Calculated properties

crystal  space group  system  lab value  theory  remark  average electron effective mass [m_0]
zinc blende AlAs  -  -  electron mass 0.35 m_e (density-of-states, approximate)  PBEsol  -  0.31
ZrSn2N4  Pm  -  -  PBE  -  0.22
ordered InP$_{0.25}$As$_{0.75}$  Cm  -  -  LAK  -  0.04
delafossite CuAlO$_2$  R$\bar{3}$m  +1.6% (0001) biaxial strain, out-of-plane dimension fixed  -  PBEsol  -  0.67
SnHfO$_4$  P$\bar{4}$2$_1$m  +3% axial strain along [110] at fixed cross-section  -  PBEsol  -  0.37
GaAl2P3  P3m1  -  -  WC  -  0.34
In$_2$GaP$_3$  Imm2  -  -  GLLB-SC  -  0.11
ordered Sn$_{0.5}$Ge$_{0.25}$Si$_{0.25}$O$_2$  I$\bar{4}$  -  -  PBEsol  -  0.22
GeSi11  Pmm2  +3% uniaxial strain along [010], other dimensions held  -  LDA  doubtful: the gap is so narrow that the bands may be inverted  0.29
ordered Mg$_{0.5}$Cd$_{0.25}$Zn$_{0.25}$Te  Pm  -  -  PBE+D3+SOC  -  0.13
BaMg$_2$P$_2$  P$\bar{3}$m1  under biaxial strain of +2.25% in the (0001) plane  -  r2SCAN  -  0.40
ScCu$_2$InO$_4$  C2/m  -  -  r2SCAN  -  0.53
ordered Sn$_{0.25}$Si$_{0.75}$O$_2$  Fmm2  pressurized to 3 GPa  -  WC  -  4.59
Li$_3$Cl$_2$Br  P$\bar{6}$m2  -  -  PBE  -  0.47
YCl$_3$  P6$_3$/m  pressurized to 3 GPa  -  vdW-DF-C09  -  1.01
alumotantite (AlTaO$_4$)  -  under biaxial strain of -1% in the (001) plane  -  PBEsol  doubtful  1.10
ordered WS$_{1.5}$Se$_{0.5}$  P3m1  +3% axial strain along [11$\bar{2}$0] at fixed cross-section  -  PBE+D3(BJ)  -  0.43
4H-SiC  P63mc  -1.5% biaxial strain in the (10-10) plane, other dimensions held  unstrained SiC (4H, P63mc): electron mass 0.36 m_e (conductivity)  PBE  -  0.35
MgZn4S3Se2  R3m  +2.4% uniaxial strain along [1-100], other dimensions held  -  PBE  -  0.14
ordered W$_{0.75}$Mo$_{0.25}$Se$_2$  Pmm2  under biaxial strain of -0.75% in the (010) plane  -  vdW-DF  doubtful  0.77
Si9Ge3N16  P1  -  -  optB86b-vdW  -  0.50
AlPS$_4$  I$\bar{4}$  -  -  PBEsol  -  0.72
K$_3$TaNb$_2$O$_9$  Amm2  +4.5% (100) biaxial strain, out-of-plane dimension fixed  -  PBEsol  -  0.64
Zn2SiGeN4  Pc  -2% biaxial strain in the (001) plane  -  PBEsol  -  0.27